First-principles data

K2S(110)/PbS(110) was studied in r2SCAN+rVV10 with HSE06 band edges, where its valence band offset (film relative to the substrate) equals -1.47 eV and its conduction band offset (film relative to the substrate) equals 1.44 eV.
LaOCl(001)/monoclinic Ga2O3(100) was studied in r2SCAN+rVV10 with HSE06 band edges, where its valence band offset (film relative to the substrate) equals -0.261 eV and its conduction band offset (film relative to the substrate) equals 1.17 eV.
MgGeO3(11-1)/Rb2S3(110) was studied in r2SCAN+rVV10 with HSE06 band edges, where its valence band offset (film relative to the substrate) equals -1.57 eV and its conduction band offset (film relative to the substrate) equals 0.617 eV.
Within r2SCAN+rVV10 with HSE06 band edges, YOF(0001)/CaGe2O5(100) is found to have a valence band offset (film relative to the substrate) of 0.755 eV and a conduction band offset (film relative to the substrate) of 2.74 eV.
LiNbO2(0001)/SnSe2(0001) was studied in r2SCAN+rVV10 with HSE06 band edges, where its valence band offset (film relative to the substrate) equals 0.782 eV and its conduction band offset (film relative to the substrate) equals 1.87 eV.
ScAlN2(010) [wurtzite (10-10)]/Ba4Ta2O9(10-10) was studied in r2SCAN+rVV10 with HSE06 band edges, where its valence band offset (film relative to the substrate) equals 0.888 eV and its conduction band offset (film relative to the substrate) equals -0.502 eV.
CeO2(111)/Sb2Te3(0001) was studied in r2SCAN+rVV10 with HSE06 band edges, where its valence band offset (film relative to the substrate) equals -2.61 eV and its conduction band offset (film relative to the substrate) equals 0.659 eV.
Within r2SCAN+rVV10 with HSE06 band edges, LaAsTe(001)/GaAs(100) is found to have a valence band offset (film relative to the substrate) of 0.155 eV and a conduction band offset (film relative to the substrate) of -0.696 eV.
Within r2SCAN+rVV10 with HSE06 band edges, Gd3NbO7(100)/CuGaS2(110), coincidence cell 2 (remark: 4f levels left out) is found to have a valence band offset (film relative to the substrate) of -2.29 eV and a conduction band offset (film relative to the substrate) of -0.213 eV.
ThS2(001)/ThSe2(001) was studied in r2SCAN+rVV10 with HSE06 band edges, where its valence band offset (film relative to the substrate) equals -0.801 eV and its conduction band offset (film relative to the substrate) equals -0.204 eV.
Within r2SCAN+rVV10 with HSE06 band edges, I222 Ag2BaSnSe4(001) on Pna21 ZnSiN2(010) is found to have a valence band offset (film relative to the substrate) of 1.97 eV and a conduction band offset (film relative to the substrate) of -2.04 eV.
rhombohedral BaTiO3(11-20)/Y2Ti2O7(110), coincidence cell 2 was studied in r2SCAN+rVV10 with HSE06 band edges, where its valence band offset (film relative to the substrate) equals 0.0414 eV and its conduction band offset (film relative to the substrate) equals -0.794 eV.
hexagonal Si3N4(10-10)/K2SO4(001) was studied in r2SCAN+rVV10 with HSE06 band edges, where its valence band offset (film relative to the substrate) equals 3.12 eV and its conduction band offset (film relative to the substrate) equals 1.33 eV.
Within r2SCAN+rVV10 with HSE06 band edges, AgAlS2(110)/BaMg2As2(0001) is found to have a valence band offset (film relative to the substrate) of -1.15 eV and a conduction band offset (film relative to the substrate) of 0.467 eV.
SrMg2N2(10-11)/WSe2(0001), coincidence cell 2 was studied in r2SCAN+rVV10 with HSE06 band edges, where its valence band offset (film relative to the substrate) equals 0.471 eV and its conduction band offset (film relative to the substrate) equals 2.00 eV.
Within r2SCAN+rVV10 with HSE06 band edges, BiOI(001)/MoSe2(0001) is found to have a valence band offset (film relative to the substrate) of -1.50 eV and a conduction band offset (film relative to the substrate) of -0.894 eV.
Within r2SCAN+rVV10 with HSE06 band edges, AgInS2(110)/Ge(110) is found to have a valence band offset (film relative to the substrate) of -1.38 eV and a conduction band offset (film relative to the substrate) of -0.602 eV.
Within r2SCAN+rVV10 with HSE06 band edges, BaO2H2(10-1)/Ca2Ge(001) is found to have a valence band offset (film relative to the substrate) of -4.94 eV and a conduction band offset (film relative to the substrate) of 0.845 eV.
P42/mnm ZnF2(101) on Cmc21 Mg2PN3(100) was studied in r2SCAN+rVV10 with HSE06 band edges, where its valence band offset (film relative to the substrate) equals -2.75 eV and its conduction band offset (film relative to the substrate) equals -1.75 eV.
orthorhombic CaSnO3(010)/InP(110) was studied in r2SCAN+rVV10 with HSE06 band edges, where its valence band offset (film relative to the substrate) equals -2.27 eV and its conduction band offset (film relative to the substrate) equals 0.554 eV.
MgS(100)/rhombohedral Al2O3(11-23) was studied in r2SCAN+rVV10 with HSE06 band edges, where its valence band offset (film relative to the substrate) equals 2.69 eV and its conduction band offset (film relative to the substrate) equals -1.67 eV.
Within r2SCAN+rVV10 with HSE06 band edges, NaCl(110)/KAs(001) is found to have a valence band offset (film relative to the substrate) of -5.14 eV and a conduction band offset (film relative to the substrate) of 0.197 eV.
Within r2SCAN+rVV10 with HSE06 band edges, CuGaS2(101)/Cu3TaSe4(110) is found to have a valence band offset (film relative to the substrate) of 0.255 eV and a conduction band offset (film relative to the substrate) of 0.0443 eV.
MgMoN2(0001)/Ta3N5(001) was studied in r2SCAN+rVV10 with HSE06 band edges, where its valence band offset (film relative to the substrate) equals 1.82 eV and its conduction band offset (film relative to the substrate) equals 0.864 eV.